* Pd3TeSe5 in P3m1: r2SCAN density of states within about 0.2 eV of the Fermi energy 0.424 states/eV per atom
* platinum monoboride (PtB) in P-3m1, No. 164: LDA density of states within about 0.2 eV of the Fermi energy 0.095 states/eV per atom
* AuIn2Sn in I-4m2: HSE06 density of states within about 0.2 eV of the Fermi energy 0.387 states/eV per atom, mean Fermi velocity ⟨vF⟩ 13.10 10⁵ m/s
* γ-iron disilicide, (111) biaxial strain, ε = -1%: r2SCAN density of states within about 0.2 eV of the Fermi energy 0.829 states/eV per atom, mean Fermi velocity ⟨vF⟩ 4.257 10⁵ m/s, strain energy 1.554 meV/atom, mean biaxial stress (tension positive) -1.976 GPa
* In5N4P in R3m, No. 160, 20 GPa: r²SCAN+SOC density of states within about 0.2 eV of the Fermi energy 0.058 states/eV per atom
* Zn2NH in R-3m, No. 166: PBEsol density of states within about 0.2 eV of the Fermi energy 0.170 states/eV per atom, mean Fermi velocity ⟨vF⟩ 3.739 10⁵ m/s
* A15 Cr3Pt, 4.5 GPa: HSE06 density of states within about 0.2 eV of the Fermi energy 0.972 states/eV per atom
* Au2AgZn in P4/mmm: AM05 density of states within about 0.2 eV of the Fermi energy 0.263 states/eV per atom, mean Fermi velocity ⟨vF⟩ 11.54 10⁵ m/s
* Heusler Co2MnGa: r2SCAN density of states within about 0.2 eV of the Fermi energy 0.681 states/eV per atom, mean Fermi velocity ⟨vF⟩ 2.324 10⁵ m/s, DOS spin polarization near EF 13.53 %, maximum local spin moment 3.007 μB [experimental value: ordered moment = 3 μB (L21, for Mn)]
* Hf2NbAl intermetallic in P4/mmm, No. 123: WC density of states within about 0.2 eV of the Fermi energy 1.194 states/eV per atom, mean Fermi velocity ⟨vF⟩ 2.721 10⁵ m/s
* CoPt2Ni2 intermetallic in I4mm, No. 107: LDA (VWN) density of states within about 0.2 eV of the Fermi energy 1.412 states/eV per atom, DOS spin polarization near EF -52.28 %, maximum local spin moment 1.808 μB
* osmium aluminum silicide Os6AlSi in P4/mmm, No. 123, constrained to the Ni6AlSi lattice: optB88-vdW density of states within about 0.2 eV of the Fermi energy 1.107 states/eV per atom
* TaPd intermetallic in P4/nmm, No. 129, +0.8% strain applied along the [100] axis: MS-B86bl density of states within about 0.2 eV of the Fermi energy 0.509 states/eV per atom, mean Fermi velocity ⟨vF⟩ 4.728 10⁵ m/s, strain energy 0.374 meV/atom, axial stress under uniaxial loading (tensile positive) 0.876 GPa
* Mn3Pd intermetallic in Pm-3m, No. 221: optB86b-vdW density of states within about 0.2 eV of the Fermi energy 1.302 states/eV per atom, mean Fermi velocity ⟨vF⟩ 3.213 10⁵ m/s, DOS spin polarization near EF 16.29 %, maximum local spin moment 0.478 μB
* ordered RuCuZn1.5Cd0.5 in Fmmm, No. 69: r²SCAN+SOC density of states within about 0.2 eV of the Fermi energy 0.381 states/eV per atom
* NbCr7 intermetallic in I4/mmm, No. 139: PBEsol density of states within about 0.2 eV of the Fermi energy 0.653 states/eV per atom, Hill-averaged shear modulus GH 108.5 GPa, Young's modulus (Voigt–Reuss–Hill average) 285.7 GPa, elastic constant C11 395.9 GPa, elastic constant C12 233.7 GPa, elastic constant C13 152.2 GPa
* ordered Al2As0.5Sb0.5Bi in P2/m, No. 10, 0.5 GPa: PBEsol density of states within about 0.2 eV of the Fermi energy 0.433 states/eV per atom
* CuPd2In3 intermetallic in P-3m1, No. 164: HSE06 density of states within about 0.2 eV of the Fermi energy 0.209 states/eV per atom
* molybdenum(III) oxide (Mo2O3) in R-3c, No. 167: PBEsol density of states within about 0.2 eV of the Fermi energy 0.156 states/eV per atom
* SrMgZnIn2 in I-4m2: HISS density of states within about 0.2 eV of the Fermi energy 0.397 states/eV per atom
* Zr4In2CO in P-3m1, No. 164: r2SCAN density of states within about 0.2 eV of the Fermi energy 0.479 states/eV per atom
* ordered In0.5Ga0.5 in Cmcm, No. 63: r2SCAN density of states within about 0.2 eV of the Fermi energy 0.388 states/eV per atom, mean Fermi velocity ⟨vF⟩ 12.19 10⁵ m/s
* Ti4IrAu intermetallic in P4/mmm, No. 123, constrained to the Ti4IrCu lattice: optB88-vdW density of states within about 0.2 eV of the Fermi energy 0.495 states/eV per atom
* Sr2ScAg3 intermetallic in P4/mmm, No. 123: PBEsol density of states within about 0.2 eV of the Fermi energy 0.784 states/eV per atom, Hill-averaged shear modulus GH 19.84 GPa, Young's modulus (Voigt–Reuss–Hill average) 52.00 GPa, elastic constant C11 60.96 GPa, elastic constant C12 40.48 GPa, elastic constant C13 32.95 GPa